Simulation summary

formula & symmetry & case & theory & remark & result \\
\hline
WC (tungsten monocarbide) & P-6m2 & unsupported 0.43-nm-thick nanosheet with (0001) faces, made, 3-atomic-layer slab, W termination on both surfaces, 300 K, current ∥ [1-100] & PBEsol + non-self-consistent spin-orbit coupling on rescaled r2SCAN geometries & not checked against measurements & ballistic conductance per unit width G/W 3.85 G₀/nm; ballistic conductance per unit cross-sectional area 0.704 ×10¹⁵ S/m²; Sharvin conductance per unit area relative to the bulk value 2.36; σ/σ_bulk in the constant relaxation time approximation with τ = τ_bulk 2.43 \\
(2×2)-O/Ru(0001) (0.25 ML, hcp hollow) & - & surface Ru atom (bonded to H and 9 Ru; 1.2 Å below the adsorbate-free surface's top heavy atom; one of 2 alike) beside intact adsorbed HfCp(NMe2)3, θ = 0.99 nm⁻² & PBEsol ΔSCF on r2SCAN+rVV10 geometries & its lab check passed, but had no case like this & Ru 3d5/2 BE (vs. EF, one-point calibration to experiment) 279.61 eV; Ru 3d5/2 chemical shift referenced to the substrate's own Ru 3d5/2 line -0.38 eV \\
amorphous SiO2 slab terminated with OH at an areal density of 4.1 nm⁻² & - & etch step (*O)2SiF2 + COF2(g) → (*O)SiF3 + *OCOF (COF2 breaking the Si-O back bond; once the site has reacted with 1 HF), Si site with initial bond lengths Si-F 1.57, 1.58 Å and Si-O 1.59, 1.61 Å, breaking the 1.61 Å bond, 1.45 nm² cell & transition-state theory on rev-vdW-DF2//r2SCAN+rVV10 & r2SCAN+rVV10 missed its lab check on barriers; one patch of a glass that a learned potential made; one site of one small amorphous model; the surface is metastable, as it has a lower form & common logarithm of the rate in s⁻¹ per empty site for crossing the barrier from the gas at 1 Torr and 25 °C -21.9; common logarithm of the rate in s⁻¹ per empty site for crossing the barrier from the gas at 1 Torr and 250 °C -12.4; common logarithm of the rate in s⁻¹ per empty site for crossing the barrier from the gas at 1 Torr and 600 °C -7.1; common logarithm of the rate coefficient in s⁻¹ for crossing the barrier from the adsorbed state at 25 °C -18.8; common logarithm of the rate coefficient in s⁻¹ for crossing the barrier from the adsorbed state at 250 °C -6.0; common logarithm of the rate coefficient in s⁻¹ for crossing the barrier from the adsorbed state at 600 °C 0.8 \\
a-Si3N4 with 4.3 NH2/nm² and 4.3 NH/nm² & - & reaction MoOF4 → MoOF3* + F* at a full inhibitor layer of acetic acid (bound by AcOH + NH2* → C2H3O2* + NH3; 4.3 per nm²), less one molecule per cell,, 1.16 nm² periodic slab, gas held at 10 Pa & transition-state theory on r2SCAN+rVV10 & not checked against measurements; from a constrained structure, not a true saddle; its edge-sharing tetrahedra may be unusually reactive; one patch of a glass that a learned potential made; other bonds change too; the product can fall back, so it assumes a further step that takes 1 s; the slab has a lower form; the true top may be higher; with estimated vibrations & log10 of the net turnover frequency in s⁻¹ at 250 °C, neglecting competing reactions 1.5; log10 of the net turnover frequency in s⁻¹ at 400 °C, neglecting competing reactions -1.4; log10 of the net turnover frequency in s⁻¹ at 550 °C, neglecting competing reactions -3.5 \\
stepped silicon (001)-(2×1) surface, rebonded SB edge structure, all other surface sites capped by H & - & reaction SbH3(g) → SbH2* + H* (dissociative adsorption) at two neighbouring rebonded atoms at a step's foot (bare Si and bare Si), in-plane supercell area 4.73 nm² & RPBE//r2SCAN+rVV10 & not checked against measurements & ΔE_rxn from the separated reactants to the product -2.38 eV \\
the aqueous cleavage of the Si-F bond of Si(OH)3-F by water (helped by NH4⁺) & - & 3 further explicit waters, etchant at 1 mol/L, associative path & r2SCAN-D4/SMD//B3LYP-D4 & this method missed its lab check; in ωB97M-V/SMD it lies below a neighboring minimum, so is no barrier from that side & ΔG of TS2 vs. separated reactants (H transfer, 25 °C) 36.0 kJ/mol \\
B20 cobalt monosilicide & - & In at the Si position (In_Si) & r2SCAN meta-GGA & not checked against measurements & algebraically smallest eigenvalue of Pij, the elastic dipole tensor (positive if the crystal expands) 13.5 eV; median of the three elastic dipole tensor eigenvalues (positive when the crystal tends to expand) 13.5 eV; P1 (elastic dipole principal values ordered P1 ≥ P2 ≥ P3, positive for dilatation of the crystal) 19.5 eV \\
gaseous Ir(CO)2(NO) & - & name: dicarbonyl(nitrosyl)iridium & ωB97X-D3(BJ) & - & Hirshfeld charge on Ir 0.01 e; Hirshfeld charge q(CO) of each carbonyl ligand 0.02 e; Hirshfeld charge on the nitrosyl ligand -0.04 e \\